First-principles data

## S substituting for Co at the coincidence interface of Si-terminated CoSi2(111) with Ta-terminated WC-type TaN(0001), substituting for Co 1.5 Å from the interface plane, one solute atom per 0.86 nm², matched at 7:12 surface cells, rotated by 10.9°, TaN strained by -2.2% and -2.2%
DFT (r2SCAN) results
remark: not checked against measurements; an idealized interface, with no sites tried inside the TaN
segregation energy relative to a substitutional site in bulk CoSi2 (negative = favorable segregation): 0.83 eV

## neutral complex [Mg(C3H2O4)(H2O)4] in water, octahedral, singlet, ligand bound by 2 carboxyl O; ligand, in any protonation state: malonate
B3LYP-D4/C-PCM with 12 explicit outer waters results
mean Mg–O_carboxyl distance: 2.040 Å
average Mg–Ow bond distance: 2.125 Å
no. of H-bonds donated to outer H₂O: 8
total number of HBs accepted from the outer solvating waters: 7

## O-deficient, Fe-doped monoclinic Hf0.5Zr0.5O2 (P21/c), 6.25% of cation sites holding Fe and 1.56% of O sites empty for charge neutrality, 0 GPa, Hf15Zr15Fe2O63 quasirandom supercell, single configuration
DFT (r2SCAN) results
remark: not checked against measurements
energy relative to the polar orthorhombic Pca2_1 phase: -56.9 meV per formula unit

## La2Ni5C3 (space group #127), r²SCAN geometry
r2SCAN + Boltzmann transport with a constant mean free path results
remark: this method missed its lab check
low-field Hall coefficient R0 for H ∥ a at T = 295 K: 27.8 ×10⁻¹⁰ m³/C
RH (ordinary, B → 0, B ∥ c, T = 295 K, negative if electron-like): 49.7 ×10⁻¹⁰ m³/C
direction-averaged initial slope dρ_H/dB of the ordinary Hall resistivity at 295 K (negative if electron-like): 35.1 ×10⁻¹⁰ m³/C

## reaction P(SiH3)(g) + e⁻ → P⁺(g) + SiH3(g) + 2e⁻
B2GP-PLYP-D3(BJ)//ωB97X-D3(BJ) results
remark: not checked against measurements
thermochemical reaction threshold ΔE(0 K): 12.94 eV

## nitrided Si(110)/SiO2 stack, N atom (bonded to 3 Si at 1.72 to 1.75 Å; 0.0 Å from the defect's centre; 0.2 Å into the Si from the interface) at an N dangling bond (backed by two Si) (charge 0; spin moment 1 μB; 0.2 Å into the Si from the interface) in a stack
r2SCAN ΔSCF on HSE06 geometries results
remark: atoms' shifts narrowly missed their lab check; one small model of the interface; the mean of any spin-split line; the defect has rebonded away from its first site
N 1s core-level shift (CLS) referenced to the same atom in the defect-free cell: 0.03 eV

## beta-Si3N4 (space group #176), N_i center, charge +2, spin 1/2, about Cs symmetry, nucleus: N with 3 Si at 1.67 to 1.73 Å, 3.67 Å from the atom with the most spin
PBEsol on HSE06 geometries results
¹⁴N isotropic hyperfine coupling constant: 3.85 MHz
¹⁴N anisotropic hyperfine constant b (A∥ = a + 2b): 1.58 MHz
e²Qq/h (¹⁴N): -1.97 MHz
N↑ − N↓ in the atom's Voronoi cell: 0.028 electrons

## silicon dangling bond backed by two Si and one Ge near the interface of SiO2 on Si0.5Ge0.5(001) biaxially strained to Si, located in Si0.5Ge0.5, interface 2 at a distance of 0.8 Å
hybrid DFT (HSE06) results
remark: one site in one model
net spin moment of the cell at charge 0: 1 μB
nearest-neighbour distance of the Si atom (Si–Si), q = 0: 2.35 Å
Q(Si) from IAO analysis, charge state 0: 0.01 e
largest atomic Hirshfeld spin population, on Si, charge state 0: 0.57 μB

## oxidative addition reaction Ru(CO)3 + CH3OH → RuH(CH3O)(CO)3 in the gas phase
transition-state theory with Eckart tunneling on PW6B95-D3(BJ)//ωB97X-D3(BJ) results
remark: the same calculation in ωB97M-V missed its lab check on rates; overstated, as the saddle lies below the reactants; may be far slower at low pressure
log10(k∞/cm³ molecule⁻¹ s⁻¹) at 100 °C: -14.1
log10(k∞/cm³ molecule⁻¹ s⁻¹) at 200 °C: -14.2
log10(k∞/cm³ molecule⁻¹ s⁻¹) at 300 °C: -14.2
log10(k∞/cm³ molecule⁻¹ s⁻¹) at 400 °C: -14.2

## amorphous InGaZnO4 (a-InGaZnO4), Zn atom (bonded to 4 O; 3.77 Å from the defect) at interstitial H (charge +1; as a hydroxyl; nearest metals Ga at 2.4 Å, In at 2.5 Å, In at 2.7 Å, In at 2.9 Å and In at 3.0 Å)
LAK on r2SCAN geometries results
remark: such values missed their lab check; a learned potential made the glass; the sign means little, as η is near 1
C_Q(⁶⁷Zn): -42.8 MHz

## clean W(110), reaction MoCl5 → MoCl4* + Cl* at a full inhibitor layer of 3-hexyne (bound by hexyne → C6H9* + ½ H2; 3.4 per nm²), A = 1.48 nm², P = 10 Pa
transition-state theory on optB88-vdW//r2SCAN+rVV10 results
remark: not checked against measurements; each molecule is taken to wait as the bound ion; from a constrained structure, not a true saddle; the adsorbed precursor is ionized, so this holds only at about one per cell; the inhibitors move aside, over an unknown barrier; the top may be a constrained point on the way into the layer; with estimated vibrations
activation energy for reaction out of the adsorbed state from the Arrhenius equation at 400 °C: 1.93 eV
log10(k/s⁻¹) from the adsorbed state at 400 °C: -2.3
base-10 logarithm of the per-site forward rate in s⁻¹ at 400 °C, assuming no reverse reaction: -5.1

## the gas-phase dissociative ionization e⁻ + WHCl2 → WHCl⁺ + Cl + 2 e⁻
r2SCAN-D4//ωB97X-D3(BJ) results
remark: not checked against measurements
thermochemical reaction threshold ΔE(0 K): 12.73 eV

## non-crystalline Ta2O5 with 4.7 surface OH groups per square nanometer, reaction O-H* + Hf(MeCp)2Me(OMe) → O-Hf(MeCp)2(OMe)* + CH4 (Hf(MeCp)2Me(OMe) = methoxo(methyl)bis(methylcyclopentadienyl)hafnium), A = 1.27 nm², P = 10 Pa
transition-state theory on ωB97M-V//r2SCAN+rVV10 results
remark: not checked against measurements; one patch of a glass that a learned potential made; the slab has a lower form
Arrhenius activation energy for desorption of the gaseous product at 250 °C: 0.12 eV
base-10 logarithm of the product desorption rate constant in s⁻¹ at 250 °C: 12.1

## Si(110), with one H on each top Si atom, etch step (*Si)(*SiH)2SiH + HF(g) + HF(g) → (*Si)(*SiH)2SiF + HF(g) + H2(g) (HF replacing H, with a second HF as the proton's relay), 1.25 nm² cell
transition-state theory on r2SCAN+rVV10 results
remark: this method missed its lab check on barriers
log10(k/s⁻¹) for barrier crossing from the adsorbed state at 25 °C: -8.3
log10(k/s⁻¹) for barrier crossing from the adsorbed state at 250 °C: 0.0
log10(k/s⁻¹) for barrier crossing from the adsorbed state at 600 °C: 4.3

## gas-phase dissociation Hdmap⁺ → (CH3)2NCH2CHCH3 + OH⁺, parent molecule: 1-dimethylamino-2-propanol
ωB97M-V//ωB97X-D3(BJ) results
remark: not checked against measurements
energy of dissociation at 0 K: 9.56 eV

## hydroxyl-covered (0001) face of alpha-Al2O3 with 15.3 bridged OH groups/nm², band of the bend of OH bonded to two Al (the highest in wavenumber of 4 such; one mode per cell) at the reacting site after the step O-H* + O-HfCl3* → (O)2HfCl2* + HCl (earlier: HfCl4 binds at O-H and loses Cl as HCl), supercell cross-section 1.4 nm²
rev-vdW-DF2 results
remark: such values missed their lab check in r2SCAN+rVV10; the product may have lower forms
harmonic wavenumber: 1034 cm-1

## (2×2)-O_hcp/Ru(0001) at θ_O = 0.25, F atom (in F3S, which has no bond to the surface; bonded to S; one of 3 alike) of reacted SF6 (split into F3S (with no bond to the surface) and 3 × F (on Ru)), surface coverage 0.99 nm⁻²
r2SCAN ΔSCF on r2SCAN+rVV10 geometries results
remark: its lab check passed, but had no case like this; other products may be lower; a charge-transfer final state, so the main line may lie higher
F 1s core-electron binding energy (CEBE) from EF on a scale anchored to one measured line: 687.06 eV

## Gd-Ta co-doped Pbcn HfO2 (3.12 cat.% Gd, 3.12 cat.% Ta), 0 GPa, Hf30GdTaO64 quasirandom supercell, single configuration
r2SCAN+rVV10 results
effective coordination number of oxygen: 2.9
average bond length lav of O: 2.079 Å

## 5-atom Rh nucleus on an Ag(111) substrate, without surface reaction
r2SCAN+rVV10 results
remark: this method missed its lab check
energy of the heaped or upright form less the flat-lying form: 0.24 eV

## O2 as a molecular interstitial in an amorphous oxide with cation composition In:Zn = 1:5, at a site beside a void where it rests at charge 0 as a triplet O2 molecule, with O bonded to In at 2.62 Å, and O bonded to Zn at 2.44 Å, Fermi level at the conduction band minimum, against O2 gas
HISS results
remark: a learned potential made the glass; not checked against measurements, and a related check on crystals missed; without dispersion; one site in one model; includes a lasting rearrangement of the glass
defect formation energy E^f[X^q] for q = -1: -1.06 eV
defect formation energy E^f[X^q] for q = -2: -2.04 eV

## O2 adsorbed on an amorphous Si2N2O surface terminated with 1.7 NH2, 3.4 OH and 3.4 NH groups per nm², intact molecule, surface coverage 0.85 nm^-2
rev-vdW-DF2//r2SCAN+rVV10 results
remark: not checked against measurements; one small patch, and a learned potential made the glass; the surface is metastable, as it has a lower form; at best metastable, as a reacted form is lower in r2SCAN+rVV10
adsorbate binding energy Eb (more negative = stronger binding): -0.13 eV

## SiOCH, modeled as methylated amorphous SiO2 with 2.8 Si-CH3 and 1.4 OH per nm², reaction nPrCOOH → C4H7O2* + H* (by O-H scission, opening one of the surface's Si-O bonds; nPrCOOH = butanoic acid), simulation cell cross-section 1.45 nm²
ωB97M-V//r2SCAN+rVV10 results
remark: not checked against measurements; one patch of a glass that a learned potential made; the slab may have a lower form
energy of the adsorbed products relative to the separated reactants: -0.11 eV

## adsorbed Al(CH3CH(CH2)CH3)F on RuAl(100) with Al termination
rev-vdW-DF2 results
total net Bader charge summed over the adsorbate atoms: 0.23 e
work-function difference between the surface with and without the adsorbate, one adsorbate per 1.07 nm²: 0.00 eV
highest harmonic wavenumber of the adsorbate: 2999 cm-1

## boron adatom on molybdenum (110)
DFT-PBEsol results
remark: the same calculation in r2SCAN+rVV10 missed its lab check on barriers
minimum activation energy for surface diffusion by hopping: 1.020 eV

## O-deficient, Sr-doped monoclinic ZrO2 (P21/c), 3.12% of cation sites holding Sr and 1.56% of O sites empty for charge neutrality, on a (001) polar-phase template at +1% epitaxial strain, in its own energetically favored orientation, one Zr31SrO63 quasirandom configuration
HSE06 on r2SCAN+rVV10 geometries results
remark: not checked against measurements
highest occupied level relative to that of the polar Pca2_1 film, aligned at the anions: -0.05 eV
conduction band edge relative to that of the polar Pca21 film, with levels aligned at the anions: 0.15 eV

## MoSi2 (space group #139), freestanding 0.59 nm (101) film, atomic layers: 6, termination: Si on Mo (both faces), unrelaxed first interlayer spacing: 0.99 Å, temperature: 300 K, current direction: [010]
PBEsol + non-self-consistent spin-orbit coupling on rescaled r2SCAN geometries results
remark: not checked against measurements
ballistic Landauer conductance per width: 5.13 G₀/nm
Sharvin conductance per unit cross section GSh/A: 0.672 ×10¹⁵ S/m²
ballistic conductance per unit area normalised by its bulk value: 5.74
σ/σ_bulk (same constant τ): 4.10

## gaseous Si(NMe2)2(OH), name: bis(dimethylamido)(hydroxo)silicon
ωB97M-V//ωB97X-D3(BJ) results
Si 3p AO contribution to the excess-electron MO (optimized anion): 40 %
Si 3s AO contribution to the excess-electron MO (optimized anion): 22 %
N 2p AO contribution to the excess-electron MO (optimized anion): 21 %
H 1s AO contribution to the excess-electron MO (optimized anion): 7 %
r.m.s. radius of the attached electron's orbital in the geometry-optimised anion: 2.0 Å

## gaseous SnMe2(CF3), name: dimethyl(trifluoromethyl)tin
ωB97M-V without VV10//ωB97X-D3(BJ) results
dipole moment: 3.33 D

## one added water molecule (whole or as two hydroxyls) in amorphous In-Ga oxide (In:Ga = 1:1), Fermi level at the conduction band minimum, against water vapour
DD-PBE0 results
remark: a learned potential made the glass; not checked against measurements, and a related check on crystals missed; without dispersion
standard deviation over sites beside voids of the formation energy (charge 0, as two hydroxyls): 0.22 eV
standard deviation over sites beside voids of the formation energy (charge 0, as a whole molecule): 0.29 eV

## aqueous cleavage of the Si-O bond of SiF3-OSi(OH)3 (a cluster model of SiO2) by water (helped by NH4⁺), 3 extra explicit H2O, [etchant] = 1 M, associative pathway
ωB97M-V/SMD//B3LYP-D4 results
remark: this method missed its lab check
relative electronic energy of the pre-reactive complex (separated reactants set to zero): -53.3 kJ mol⁻¹
electronic energy of transition state 1 (silicon–oxygen bond formation) referenced to the infinitely separated reactants: -46.2 kJ mol⁻¹
electronic energy of INT1 (adduct) relative to the isolated reactants: -61.9 kJ mol⁻¹
Eel(TS2, H transfer) − Eel(separated reactants): -52.2 kJ mol⁻¹
electronic energy change on forming the second intermediate (an adduct) from the isolated reactants: -69.7 kJ mol⁻¹
E_elec(TS3, H transfer) − ΣE_elec(isolated reactants): -34.7 kJ mol⁻¹

## indium zinc oxide (amorphous, 1 In per 2 Zn), O atom (bonded to 1 In and 2 Zn; to 1 In and 3 Zn without the defect; 1.70 Å from the defect) at an O vacancy holding two H (charge +2; as one H on metal and a hydroxyl; the missing O was bonded to 2 In and 2 Zn; nearest metals Zn at 1.9 Å, In at 2.0 Å, In at 2.3 Å, Zn at 3.0 Å and Zn at 3.5 Å)
HSE06 on r2SCAN geometries results
remark: such values missed their lab check; a learned potential made the glass
¹⁷O quadrupolar coupling constant C_Q: 4.80 MHz

## reaction Ru(EtCp)2(g) + 1/2 Si2H6(g) → RuSi(s) + 2 cyclo[C(CHCH3)CHCHCHCH](g) + 5/2 H2(g)
rev-vdW-DF2 results
remark: this method missed its lab check, putting depositions too far uphill
ZPE-uncorrected reaction energy (electronic energies only): 0.99 eV
thermodynamic driving force as ΔG of reaction at 200 °C, each gas at 1 bar: -1.45 eV
thermodynamic driving force as ΔG of reaction at 300 °C, each gas at 1 bar: -1.88 eV
thermodynamic driving force as ΔG of reaction at 400 °C, each gas at 1 bar: -2.31 eV